Calculated properties

formula, symmetry, case, functional, remark, result
"loss of a C atom from CCHCHCC* to the Al/Co-terminated CoAl(110) surface, leaving CHCHCC* + C*", -, -, optB88-vdW//rev-vdW-DF2, not checked against measurements, "energy change of the surface reaction, each species adsorbed on its own 0.72 eV"
wurtzite AlN, P63mc, "Si on Al's site, net spin 1 μB at charge 0 and 0 μB at charge -1", DD-r2SCAN, one charge is never the lowest (negative U), (0/−) level relative to the valence band maximum 6.00 eV; (0/−) level's depth below the conduction band minimum 0.65 eV
the gas-phase reaction GaH2(vinyl) → GaH + C2H4, -, -, PBE0-D3(BJ), -, modulus of the imaginary harmonic frequency of the transition structure 1256 cm^-1; transition-state Ga-H bond length (bond being broken) 1.560 Å; transition-state Ga-C bond length (bond being broken) 2.183 Å; transition-state C-H bond length (bond being formed) 1.689 Å
low-density a-InGaZnO4 model with ρ = 4.75 g·cm⁻³, -, "O atom (bonded to 2 In, 1 Ga and 1 Zn; 3.50 Å from the defect) at an O vacancy holding one H (charge +1; as H on metal; the missing O was bonded to 2 In and 1 Ga; nearest metals Ga at 1.8 Å, In at 2.3 Å, In at 2.4 Å, Ga at 3.3 Å and Zn at 3.4 Å)", r2SCAN, "such values missed their lab check; a learned potential made the glass; the sign means little, as η is near 1", ¹⁷O quadrupole coupling constant (C_Q) 3.71 MHz; EFG asymmetry parameter η 0.96
the gas-phase protolysis Ru(EtCp)(dmpd) + CH3OH → Ru(CH3O)(EtCp) + Hdmpd, -, "Hdmpd: 2,4-dimethyl-1,3-pentadiene, dmpd: 2,4-dimethylpentadienyl", ωB97M-V//ωB97X-D3(BJ), this method missed its lab check on activation energies; the saddle lies below the separated products, 298 K activation enthalpy for the singlet channel measured from the separated-reactant asymptote 84.4 kJ mol⁻¹
HfO2/SiO2/Si0.75Ge0.25(001) (channel strained to Si), -, Si atom (bonded to 4 Si at 2.34 to 2.36 Å; 2.6 Å from the defect's centre; 7.2 Å into the Si0.75Ge0.25 from the Si0.75Ge0.25/SiO2 interface at the channel's lower face) at interstitial H (charge -1; 7.5 Å into the Si0.75Ge0.25 from the Si0.75Ge0.25/SiO2 interface at the channel's lower face) in a stack, HSE06 ΔSCF, atoms' shifts narrowly missed their lab check; one small model of the interface; the alloy is an ordered stand-in; the frozen core made Si's shifts 12% too large in test molecules, defect-induced shift in the Si 2p binding energy of the same atom -0.50 eV
carborundum (SiC), "F-43m, no. 216", "interstitial He at the extrinsic stacking fault on (111), charge state 0", r2SCAN, not checked against measurements, "ΔE_seg (most stable site in or adjacent to the fault, < 0 if bound) -0.569 eV"
P2* -> 2 P* on Al-terminated Al3Ti(110), -, -, harmonic transition-state theory on optB88-vdW//rev-vdW-DF2, the same calculation in rev-vdW-DF2 missed its lab check on barriers, log10 of the forward rate coefficient in s⁻¹ at 200 °C 9.0; log10 of the forward rate coefficient in s⁻¹ at 300 °C 9.7; log10 of the forward rate coefficient in s⁻¹ at 400 °C 10.2; base-10 logarithm of the per-site reverse rate constant in s⁻¹ at 300 °C and unit coverages 10.2
La2RhIn8, "P4/mmm, no. 123", at the r2SCAN equilibrium geometry, r2SCAN + Boltzmann transport with a constant mean free path, this method missed its lab check; so anisotropic that a polycrystal's value can lie far from the mean, single-band carrier concentration at 295 K from the absolute value of the mean RH 1.73 ×10²² cm⁻³; μH(295 K) per nm of mean free path 2.01 cm2/V·s
SrAlGe, "P-6m2, no. 187", at the r2SCAN equilibrium geometry, LAK + Boltzmann transport with a constant relaxation time, the same calculation in r2SCAN missed its lab check on Hall coefficients for a constant mean free path; the lattice has imaginary phonons at 295 K in one or more functionals; the mean Hall coefficient's sign depends on the scattering that is assumed, low-field Hall coefficient R0 for H ∥ a at T = 295 K 0.705 ×10⁻¹⁰ m³/C; normal Hall coefficient at 295 K in a weak magnetic field parallel to c (negative for n-type conduction) -0.163 ×10⁻¹⁰ m³/C; direction-averaged ordinary low-field Hall coefficient RH at 295 K (negative for electrons) 0.416 ×10⁻¹⁰ m³/C
hydroxylated m-HfO2(-111) slab with 2.3 singly coordinated and 2.3 bridge-bonded OH groups per nm² of surface, -, "C atom (in C3H8HfN; bonded to 2 H, N and C) of the adsorbed product of the step O-H* + (O)2Hf(NEtMe)2* → (O)3Hf(NEtMe)* + HNEtMe (earlier: Hf(NEtMe)4 binds at O-H and loses NEtMe as HNEtMe, then the grafted group loses NEtMe as HNEtMe to another O-H), surface concentration Γ = 0.76 nm⁻²", r2SCAN+rVV10, the product may have lower forms, C-H bond distance 1.10 Å; C-N bond distance 1.45 Å; C-C bond distance 1.52 Å; z − z(top heavy atom of the adsorbate-free surface) 3.1 Å
an O vacancy near the interface of amorphous Al2O3 on β-Ga2O3(-201), -, "3.4 Å into the amorphous Al2O3 from interface 2, at a site bonded to 3 Al", HSE06, one site in one model; shallow levels aren't counted; a nearby site is lower; a lower state of another sort isn't counted; a lower structure may be missing, stable charge across the gap of β-Ga2O3 2 e